First-principles data

| formula | case | functional | remark | greatest force pulling the Br back [eV/Å] | rise of the Br at the greatest force [Å] | angle of its flight from the normal (as the Br comes clear) [degrees] | kinetic energy of its lateral motion (as the Br comes clear) [eV] | kinetic energy of the slab (as the Br comes clear) [eV] | largest displacement in the slab (as the Br comes clear) [Å] |
|---|---|---|---|---|---|---|---|---|---|
| initially bare Mo(110), then modified (added Br: 4.8 per nm²) | recoil ejection of Br from the surface, kick along the outward normal to the Br atom, which has 3 Br-Mo bonds to the surface and is outermost, 0.84 nm² cell at 0 K, one trajectory after a recoil of 4.395 eV | r2SCAN molecular dynamics | the fragment may still share charge with the slab where its flight was stopped | 1.92 | 0.70 | 4 | 0.00 | 0.08 | 0.16 |
| initially adsorbate-free Cu(111) slab with Br added at an areal density of 6.1 nm⁻² | recoil ejection of Br from the surface, kick along the outward normal to the Br atom, which has 3 Br-Cu bonds to the surface and is outermost, 0.66 nm² cell at 0 K, one trajectory after a recoil of 3.639 eV | r2SCAN molecular dynamics | - | 1.78 | 0.68 | 0 | 0.00 | 0.12 | 0.20 |
| H-passivated Si(111) (one H per top-layer Si) after substitution of Br for H at 0.9 nm⁻² | recoil ejection of Br from the surface, kick along the outward normal to the Br atom, which has 1 Br-Si bond to the surface and is outermost, 1.15 nm² cell at 0 K, one trajectory after a recoil of 4.775 eV | r2SCAN molecular dynamics | - | 2.28 | 0.73 | 0 | 0.00 | 0.37 | 0.28 |